r2SCAN meta-GGA run on In in Im-3m, (110) surface, 13.4 Å film finished: electron work function = 3.90 eV [experimental value: In (I4/mmm): work function = 4.2 eV (clean surface in vacuum)]
MACE-MPA-0+D3(BJ) (machine-learned potential) run on SiGeCO6 in No. 3 finished: maximum zone-centre vibrational frequency of the computational cell = 1205 cm⁻¹
DFT (PBE) run on C49 TiSi2 in Cmcm, (001) surface, 3.6 Å film finished: surface formation energy = 1.77 J/m^2
r2SCAN meta-GGA run on Al6GaP7 in No. 8, Va_P[0] defect (site 6 of 7), cell size N_atoms = 42 finished: theoretical largest energy gap near the Fermi level = 1.306 eV, theoretical HOMO-LUMO energy gap ΔEHL = 0.322 eV
DFT (PBEsol) run on (110) CsCl-type CoFe surface, 4.0 Å thick layer finished: N(E) within ~0.2 eV of EF = 0.794 states/eV per atom, spin polarization around the Fermi energy = -54.30 %, maximum spin magnetic moment on a single atom = 2.777 μB
DFT (PBE) run on Ti2TaBa3O9 in No. 164, F_O defect (next to 2 Ti), site fraction 1/18 finished: unit cell dimension a = 5.753 Å, length of lattice vector c = 7.055 Å, average distance from the impurity site to the 2 nearest atoms = 2.219 Å, relative change in volume per atom = 0.965 %
HSE06+D3(BJ) run on PdCs2I2Br4 in No. 139 (remark: doubtful: the k-points may have missed a band edge, or a crossing of bands) finished: theoretical VBM–CBM gap = 1.52 eV
r2SCAN meta-GGA run on (110) Si3C surface in No. 44, 16.1 Å thick layer finished: average distance from each atom to its closest neighbor = 1.895 Å, slab thickness d between the centres of the outermost atoms = 15.50 Å, minimum nearest-neighbour distance = 1.775 Å
SCAN run on Bi2Sb2SeSTe4, sheet finished: CBM depth below vacuum = 4.43 eV
DFT (PBE) run on (10-10) AlAg surface in No. 164, 5.1 Å thick layer finished: surface formation energy = 0.65 J/m^2
PET-MAD-S 1.6 (machine-learned potential) run on (001) Bi2Se3 surface in No. 62, 11.4 Å thick layer finished: surface formation energy = 0.25 J/m^2
HSE06@PBE run on HfZr3O8 in Pmm2, neutral O vacancy (site 2 of 6), 24-atom cell finished: theoretical largest energy gap near the Fermi level = 3.569 eV, theoretical HOMO-LUMO energy gap ΔEHL = 1.976 eV
EAM (force field) run on (0001) dhcp Co surface in No. 194, 6.1 Å thick layer finished: surface formation energy = 2.40 J/m^2 [experimental value: Co (phase not stated): mean surface energy = 2.282 J/m² (high temperature, printed temperature unit doubtful)]
DFT-LDA run on TaS2 in No. 166 finished: N(E) within ~0.2 eV of EF = 0.484 states/eV per atom, mean Fermi speed = 5.352 10⁵ m/s
MACE-MPA-0 (machine-learned potential) run on (10-10) CoTiSi surface in No. 189, 5.2 Å thick layer finished: surface formation energy = 2.65 J/m^2
DFT-LDA run on (11-20) MoSiC2 surface in No. 186, 4.6 Å thick layer finished: surface formation energy = 2.14 J/m^2
r2SCAN meta-GGA run on LiC6 in P6/mmm, (10-10) surface, 14.9 Å film finished: surface formation energy = 4.01 J/m^2
PET-OMAD-S+D3(BJ) (machine-learned potential) run on ZrHf2S4Te2 in No. 12 finished: formation energy per atom = -1.40 eV/atom
mBJ run on hexagonal alpha-Al2S3, As_S defect (site 2 of 3), site fraction 1/18 (remark: doubtful) finished: theoretical largest energy gap near the Fermi level = 1.556 eV [experimental value: undoped Al2S3 (α, P61): band gap = 4.1 eV (300 K)]
DFT (PBE) run on MoWSe2Te2 in No. 156, Cr_W defect, site fraction 1/4 (remark: doubtful) finished: theoretical largest energy gap near the Fermi level = 0.661 eV, theoretical HOMO-LUMO energy gap ΔEHL = 0.661 eV
DFT (PBE) run on WMoSi4 in P4/mmm, (101) surface, 5.9 Å film finished: N(E) within ~0.2 eV of EF = 0.627 states/eV per atom
rev-vdW-DF2 run on Hf3S5Se in P3m1, neutral Hf vacancy (site 2 of 3), 36-atom cell (remark: doubtful: the moment doesn't fit the electron count, so bands are partly filled on this k-mesh) finished: net spin magnetisation per cell = 1.621 μB, maximum spin magnetic moment on a single atom = 0.178 μB
DFT (PBEsol) run on (11-20) YLaSb2 surface in No. 166, 6.8 Å thick layer (remark: doubtful: it includes the strain energy of another functional's geometry) finished: surface formation energy = 1.20 J/m^2
r2SCAN meta-GGA run on ordered WTe0.75S1.25, two-dimensional (2D) nanosheet finished: N(E) within ~0.4 eV of EF = 0.196 states/eV per atom